Calculated properties

Formula, Space group, System, Method, Remark, Result
TiW₂C₂, Immm, -, PBEsol, -, density of states within about 0.2 eV of the Fermi level 0.407 states/eV per atom; shear modulus (Hill average) 155.4 GPa; Young's modulus (Hill average) 391.4 GPa; Poisson's ratio (Hill average) 0.259; longitudinal speed of sound in a polycrystal 6.147 km/s; transverse speed of sound in a polycrystal 3.505 km/s
Ta₂CB, P6̄m2, -, AM05, -, density of states within about 0.2 eV of the Fermi level 0.263 states/eV per atom; mean Fermi velocity 5.909 10⁵ m/s
AuAg, Fd-3m, -, LDA, doubtful, density of states within about 0.2 eV of the Fermi level 0.291 states/eV per atom
D019 WCo₃, P6₃/mmc, +1.5% equibiaxial strain in (101̄0), r²SCAN+rVV10, -, density of states within about 0.2 eV of the Fermi level 0.537 states/eV per atom; spin polarisation near the Fermi level 13.43 %; largest spin moment on one atom 0.892 μB
Sr2FeAgO6, R-3, -, AM05, -, density of states within about 0.2 eV of the Fermi level 0.388 states/eV per atom; spin polarisation near the Fermi level -15.47 %; largest spin moment on one atom 2.466 μB
Mn4Al3Si, P4/mmm, -, LDA, -, density of states within about 0.2 eV of the Fermi level 0.966 states/eV per atom; spin polarisation near the Fermi level -44.10 %; largest spin moment on one atom 1.802 μB
YLaSi₂, Pmc2₁, -, HSE06, "doubtful: the k-mesh, or the interpolation on it, may be too coarse", density of states within about 0.2 eV of the Fermi level 0.567 states/eV per atom
MgY₂Zn, Fm3̄m, -, WC, -, density of states within about 0.2 eV of the Fermi level 1.098 states/eV per atom; mean Fermi velocity 2.498 10⁵ m/s